Computed values

orthorhombic Ta2NbPO10 [Pmm2, #25]; GGA-PBE (remark: doubtful: it includes the strain energy of another functional's geometry); formation enthalpy: -2.31 eV atom⁻¹
Zr2GeO3 [P-6m2]; DFT-LDA; calculated band gap E_g: 0.00 eV
tetragonal Ca3Hf3Si2C2 [P-4m2, #115]; GGA-PBEsol; near-Fermi-level density of states (DOS, window half-width ≈ 0.2 eV): 0.475 states/eV per atom
rock-salt AgF [Fm-3m], +1.5% biaxial strain in the (001) plane; GGA-PBE; density: 6.611 g/cm³; mean nearest-neighbor separation: 2.456 Å; minimum first-shell distance around Ag: 2.456 Å; longest Ag bond length in the first coordination shell: 2.547 Å; out-of-plane strain normal to (001): -2.154 %; vs lab value: unstrained AgF (Fm-3m): density = 7.076 g/cm³ (293 K)
PtNiSi2 [Pmn21], -3.6% biaxial strain in the (010) plane; LAK; near-Fermi-level density of states (DOS, window half-width ≈ 0.2 eV): 0.268 states/eV per atom
orthorhombic FeCoPdAu [Pmmm, #47], on the lattice of FeCoPdNi; GGA-PBEsol; mean nearest-neighbor separation: 2.531 Å; avg. NN distance at the Au site (12 neighbors): 2.560 Å
rhombohedral Sn2Si3CGe4 [R3m, #160]; PET-OMAD-S (machine-learned potential); elastic stiffness constant C44: 10.97 GPa; ν_H: 0.377; Vickers hardness (empirical model): 2.843 GPa; polycrystalline longitudinal sound velocity: 4.452 km s⁻¹; polycrystalline shear wave velocity: 1.977 km s⁻¹; Debye temperature from elastic constants: 238.8 K
CaCo2PAs [I4mm]; MACE-MPA-0 (machine-learned potential) (remark: doubtful: it relaxed to a cell whose proportions differ from the given one's by over 8%; without LO-TO splitting); highest-frequency Γ mode without LO–TO splitting: 336 cm^-1
orthorhombic FeNiB [Fmmm, #69]; GGA-PBE; near-Fermi-level density of states (DOS, window half-width ≈ 0.2 eV): 0.771 states/eV per atom; spin polarization near E_F: -19.97 %; largest local magnetic moment (spin contribution): 1.849 Bohr magnetons
triclinic Li2BiAsF12 [P-1, #2], +1.6% biaxial strain in the (001) plane; B3LYP; calculated minimum vertical band gap: 4.971 eV
monoclinic SiCO4 [P2, #3]; HSE06@PBE; calculated minimum vertical band gap: 8.681 eV
In6TeSSe4, 2D form, +3.2% uniaxial strain in its plane, at right angles to a shortest lattice vector, other dimensions held; PBE+rVV10L (remark: doubtful); electron affinity χ: 4.55 eV